First-principles data

At the r2SCAN meta-GGA level, NbFe4B2 in No. 65 shows a real part of the relative permittivity at 633 nm of -4.2 and an Im(ε) at 633 nm of 22. At the HSE06 hybrid DFT level, ZnSiF6 in No. 163 shows a calculated Eg (direct) of 8.71 eV and a calculated fundamental gap including spin–orbit effects of 8.44 eV. At the r2SCAN meta-GGA level, Zr2Ga in No. 140 (remark: metallic, and in good metals electrons carry most of the heat) shows an electronic thermal conductivity LσT at 300 K (Wiedemann–Franz) of 19 W/(m·K), a ratio of bulk to shear moduli (K/G) of 1.93, a compressional wave velocity of 5.26 km s⁻¹, a vt of 2.91 km s⁻¹, a Debye-averaged speed of sound of 3.25 km s⁻¹, a θD of 354 K and a minimum lattice thermal conductivity of 0.83 W/(m·K). According to r2SCAN meta-GGA, Ca2RhCu3Ga4 in No. 115 has a D(EF) of 0.39 per eV per atom. According to r2SCAN meta-GGA, SrLa3Ga2 in No. 26 has a net magnetization of 0.16 μ_B/atom. At the r2SCAN meta-GGA level, Mn4GaSiC2 in No. 187 shows a shear elastic modulus of 85.4 GPa, an elastic modulus of 221 GPa, a Poisson coefficient of 0.29, a mass density of 6.54 g/cm3, a bulk modulus −V(∂P/∂V) of 177 GPa and an A^U of 0.05. According to r2SCAN meta-GGA, La2CuZn3Al4 in No. 115 has an imaginary part of the interband dielectric function at 0.5 eV of 43, an imaginary part of the interband dielectric function at 0.75 eV of 25, an imaginary part of the interband dielectric function at 1 eV of 24, an imaginary part of the interband dielectric function at 1.25 eV of 24, an imaginary part of the interband dielectric function at 1.5 eV of 25 and an imaginary part of the interband dielectric function at 2 eV of 22. At the r2SCAN meta-GGA level, FeNi12Sn3 in P4/mmm (remark: metallic, and in good metals electrons carry most of the heat) shows a ratio of bulk to shear moduli (K/G) of 2.11, a compressional wave velocity of 5.71 km s⁻¹, a vt of 3.08 km s⁻¹, a Debye-averaged speed of sound of 3.44 km s⁻¹, a θD of 445 K and a minimum lattice thermal conductivity of 1.3 W/(m·K). According to r2SCAN meta-GGA, HfZrPt in No. 62 has a shear elastic modulus of 42.8 GPa, an elastic modulus of 117 GPa, a Poisson coefficient of 0.36, a mass density of 12.5 g/cm3, a bulk modulus −V(∂P/∂V) of 137 GPa and an A^U of 0.89. At the r2SCAN meta-GGA level, LaIrSn3 in No. 107 shows a mean imaginary dielectric constant ε₂ due to interband transitions at wavelengths of 800 to 2500 nm of 31. At the r2SCAN meta-GGA level, La12Ir5Pt2 in C2/m shows a platinum 5d occupation number per atom of 8.9 and an occupied Pt 5d band center relative to the Fermi level of -3.75 eV. According to HSE06 hybrid DFT, Rb2YAcS4 in P2/m has a calculated Eg (direct) of 3.42 eV, a calculated fundamental gap including spin–orbit effects of 3.33 eV and a calculated lowest direct energy gap with spin–orbit effects of 3.35 eV. According to r2SCAN meta-GGA, FeNiAu in Imm2 has a mean atoms-in-molecules (AIM) charge on Fe of 0.68 e, a mean atoms-in-molecules (AIM) charge on Ni of -0.04 e and a mean atoms-in-molecules (AIM) charge on Au of -0.64 e. At the r2SCAN+U level, K2CeInBr8 in P2/m shows a magnetization of 0.026 T. At the r2SCAN+rVV10 level, La6MnSb15 in No. 44 shows a calculated band gap Eg of 0.00 eV. At the r2SCAN meta-GGA level, BaSc(BO3)2 in No. 148 shows an atomic volume of 13.1 A^3/atom. According to r2SCAN meta-GGA, Rh5Ge3 in Pbam has a stiffness coefficient c11 of 233 GPa, a stiffness coefficient c12 of 130 GPa, a stiffness coefficient c13 of 179 GPa, a stiffness coefficient c22 of 202 GPa, a stiffness coefficient c23 of 177 GPa and a stiffness coefficient c33 of 333 GPa. According to r2SCAN meta-GGA, CoTi3Te6 in No. 148 has a mean atoms-in-molecules (AIM) charge on Co of 0.41 e, a mean atoms-in-molecules (AIM) charge on Ti of 1.46 e and a mean atoms-in-molecules (AIM) charge on Te of -0.80 e. At the r2SCAN meta-GGA level, Mg8PdAg2 in No. 12 shows a C_abs/V of a small sphere in water (400–700 nm) of 12 μm²/μm³ and a C_abs/V of a small sphere in water (700–1350 nm) of 3.5 μm²/μm³. According to r2SCAN+U, Ra2NiTaO6 in No. 225 has a shortest Ta–O bond length of 2.00 angstrom, a shortest Ni–O bond length of 2.11 angstrom and a shortest Ra–O bond length of 2.90 angstrom. At the r2SCAN+U level, CaMg30MnO32 in No. 123 shows a shear elastic modulus of 128 GPa, an elastic modulus of 305 GPa, a Poisson coefficient of 0.19, a mass density of 3.65 g/cm3, a bulk modulus −V(∂P/∂V) of 164 GPa and an A^U of 0.15. According to r2SCAN meta-GGA, ThTiPt4Al2 in R-3m has an atomic volume of 17.7 A^3/atom. At the r2SCAN+U+rVV10 shifted to the HSE06 gap level, RbBiCoCl6 in No. 5 shows a photon energy hν at the 1 per micron onset of direct absorption of 4.09 eV, a calculated offset of the absorption onset above the band gap of 0.00 eV, a photon energy hν at the 10 per micron onset of direct absorption of 5.40 eV, a direct absorption coefficient at 589 nm of 0.00 per μm and a maximum theoretical PV efficiency for a 0.5-micrometer-thick absorber (direct absorption only) of 0.0 %. At the r2SCAN+rVV10 level, Rb3Y2AcTe6 in No. 12 shows a Vzz(Y) of 0.22 ×10²¹ V/m², a ηQ(Y) of 0.49, a Vzz(Ac) of 6.83 ×10²¹ V/m² and a ηQ(Ac) of 0.09. According to r2SCAN+rVV10, Cs3BaCa2Cl9 in No. 164 has a m*_DOS (electrons) of 0.44 m_0, an effective density of states at the conduction band edge at 300 K of 7.3e+18 cm^-3, an energy of the next conduction band above the lowest one of 0.26 eV, a mh* of 3.1 m_0, a hole DOS mass mdh of 8.8 m_0 and an effective DOS Nv (T = 300 K) of 6.6e+20 cm^-3. According to r2SCAN meta-GGA, C15 Laves phase GdRu2 has a C_abs/V of a small sphere in water (400–700 nm) of 13 μm²/μm³ and a C_abs/V of a small sphere in water (700–1350 nm) of 2.8 μm²/μm³. At the r2SCAN meta-GGA level, KAg3S2 in Fd-3m (remark: elastically unstable) shows a mass density of 5.03 g/cm3. According to r2SCAN meta-GGA, Fr6PbF8 in No. 148 has a lead 6s occupation number per atom of 1.9, an occupied Pb 6s band center relative to the valence band maximum of -4.71 eV, a lead 6p occupation number per atom of 0.8, an occupied Pb 6p band center relative to the valence band maximum of -2.99 eV, a fluorine 2p occupation number per atom of 5.8 and an occupied F 2p band center relative to the valence band maximum of -1.72 eV. At the r2SCAN+U level, CuMn4O8 in No. 12 shows an E_hull of 53 meV/atom and a mass density of 4.51 g/cm3. According to r2SCAN meta-GGA, Zr2Ni4InAl in P-3m1 has a CIELAB lightness L* of 73, a CIELAB a* of -4, a b* of -4 and a C*ab of 5. According to r2SCAN+rVV10 shifted to the HSE06 gap, Rb3Zr2P5S18 in No. 9 has a zero-frequency electronic refractive index of 2.20, an electronic part of the relative permittivity (εel) of 4.82, a refractive index at a wavelength of 589 nm of 2.32, a birefringence Δn at long wavelengths of 0.118, an optical anisotropy Δn (589 nm) of 0.156 and an Abbe number of 12. At the r2SCAN meta-GGA level, Hf4RhIn in No. 123 shows an E_f of -0.44 eV atom⁻¹.